harmonic transition-state theory on r²SCAN+rVV10//rev-vdW-DF2 run on CHCHCHCC(a) → C2H2(a) + CHCC(a) at the Si-terminated NbSi2(10-12) surface (remark: the same calculation in rev-vdW-DF2 missed its lab check on barriers; the barrier may be far too high, as the path may not begin at the reactant's lowest pose) finished: log10 of the forward rate constant in s⁻¹ (200 °C) = -4.7, log10 of the forward rate constant in s⁻¹ (300 °C) = -1.5, log10 of the forward rate constant in s⁻¹ (400 °C) = 0.8
transition-state theory on rev-vdW-DF2//r²SCAN+rVV10 run on clean molybdenum (110) surface, reaction [C4H7O]* + MoCl5 → Cl* + [C4H7O]MoCl4* at a full inhibitor layer of butanal (bound by butanal → C4H7O* + ½ H2; 5.9 per nm²), 1.54 nm² cell, gas at 10 Pa (remark: not checked against measurements; each molecule is taken to wait as the bound ion; no saddle was found; the adsorbed precursor is ionized, so this holds only at about one per cell; the product can fall back, so it assumes a further step that takes 1 s; the products lie above the transition state; with estimated vibrations) finished: log10 of the net rate per site in s⁻¹, ignoring competing reactions (250 °C) = -19.5, log10 of the net rate per site in s⁻¹, ignoring competing reactions (400 °C) = -18.3, log10 of the net rate per site in s⁻¹, ignoring competing reactions (550 °C) = -17.6
r²SCAN ΔSCF on r²SCAN+rVV10 geometries run on bare Si(100), with buckled dimers (p(2×2)), In atom (in CH3In; bonded to C, and to 2 Si of the surface) of reacted InMe3 (split into CH3In (on Si) and 2 × CH3 (on Si)), coverage 0.85 per nm² (remark: its lab check passed, but had no case like this; its calibration, in a metal, may not carry over; other products may be lower) finished: core-level In 3d5/2 binding energy (from the vacuum level of the adsorbate-free surface, calibrated to one measured line) = 449.43 eV
HSE06 on r²SCAN+rVV10 geometries run on polar orthorhombic HfO2 with Sn substituting for 6.25% of the cations, stress-free, one quasi-random Hf30Sn2O64 cell, uniform polarization reversal with the polar and spacer layers swapping roles finished: theoretical band gap (at the transition state) = 6.14 eV
HSE06 on r²SCAN geometries run on amorphous indium gallium zinc oxide with an atomic ratio of In:Ga:Zn = 1:1:2, Ga atom (neighbours O at 1.84, 1.85 and 1.93 Å; nearest metal Ga at 2.99 Å; 1.6 Å from the defect) with the most spin in its sphere at an O vacancy (charge +1; the missing O was bonded to 1 In, 1 Ga and 1 Zn; nearest metals Ga at 1.6 Å, In at 2.0 Å, Zn at 2.4 Å, Zn at 3.2 Å and Zn at 3.3 Å) (remark: a learned potential made the glass; this form is never the stable one in HSE06) finished: net s spin on the atom (in its PAW sphere) = 0.100 electrons, net p spin on the atom (in its PAW sphere) = 0.105 electrons, net d spin on the atom (in its PAW sphere) = 0.006 electrons
DFT-r2SCAN run on Mo3Si (space group Pm-3n), off-center H on the Mo site finished: relaxation volume (216-site supercell) = -4.1 Å³, distance from the defect atom to the nearest Mo atom = 1.88 Å, displacement of the H defect atom from the center of its site = 1.36 Å, Bader charge of the H defect atom = -0.40 e
r²SCAN with HSE06 band edges run on zinc-blende AlP, substitutional tungsten on the aluminum site (remark: spin-orbit coupling matters here, and is left out; less sure for a partly filled d or f shell) finished: transition level above valence band (+1/0) = 1.78 eV, transition level below conduction band (+1/0) = 0.51 eV
LAK + Boltzmann transport with a constant mean free path run on BaPd2As2 (space group I4/mmm), r2SCAN structure (remark: the same calculation in r2SCAN missed its lab check; so anisotropic that a polycrystal's value can lie far from the mean) finished: apparent carrier density from the size of the mean Hall coefficient at 295 K = 12.1 ×10²² cm⁻³, Hall mobility at 295 K per nm of mean free path = 0.273 cm²/(V s)